crystal, symmetry, system, functional, remark, initial-state ΔBE(C 1s) vs. defect-free crystal (single atom at r = 1.2 Å from defect center) [eV], initial-state ΔBE(C 1s) vs. defect-free crystal (single atom at r = 2.2 Å from defect center) [eV], C 1s binding-energy shift from the defect-free crystal in the initial-state approximation (average of 2 atoms 2.6 Å from the defect center) [eV], Si 2p binding-energy shift from the defect-free crystal in the initial-state approximation (average of 2 atoms 2.6 Å from the defect center) [eV], Si 2p binding-energy shift from the defect-free crystal in the initial-state approximation (average of 2 atoms 2.7 Å from the defect center) [eV], C 1s binding-energy shift from the defect-free crystal in the initial-state approximation (average of 2 atoms 3.1 Å from the defect center) [eV]
4H-silicon carbide, P6₃mc, "As–vacancy defect pair (As_Si–V_Si), 4H, Q = -3, Si–C bonds of 1.88–1.89 Å (4 bonds) at one Si site and 1.89–1.90 Å (4 bonds) at the other", r2SCAN, such values missed their lab check, -1.85, -0.63, -2.88, -1.33, -1.55, -0.25